Calculated properties

Formula; Case; Method; Remark; Result
protolytic elimination of HF from TiF₄ + PH₃ to form Ti(PH₂)F₃ in the gas phase; -; ωB97M-V//ωB97X-D3(BJ); this method missed its lab check on activation energies; H(TS) − H(separated reactants) at 298 K on the singlet (S = 0) surface 164.6 kJ mol⁻¹
reaction of gaseous SiH₂I₂ with Si(CH₃)₃(N(CH₃)₂) to give SiH₂IN(CH₃)₂ and SiI(CH₃)₃; -; r²SCAN-D4//ωB97X-D3(BJ); not checked against measurements; H(TS) − H(separated reactants) at 298 K on the singlet (S = 0) surface 92.9 kJ mol⁻¹
vapor-phase conversion of IrH(CO)₃ into IrH(SiH₂Cl)Cl(CO)₃ via SiH₂Cl₂ oxidative addition; -; CCSD(T)//ωB97X-D3(BJ); "the same calculation in ωB97M-V missed its lab check on activation energies; its basis overbinds saddles with such heavy atoms, so the barrier is probably too low"; H(TS) − H(separated reactants) at 298 K on the singlet (S = 0) surface 55.8 kJ mol⁻¹
the gas-phase abstraction Ru(CH2CHCHCH2)(PhEt) + NH2 → Ru(cyclo[C(CH2CH2)CHCHCHCHCH])(CH2CHCHCH2) + NH3; PhEt: ethylbenzene; ωB97M-V//ωB97X-D3(BJ); this method missed its lab check on activation energies; ΔH‡(298 K) relative to separated reactants on the doublet surface 28.1 kJ mol⁻¹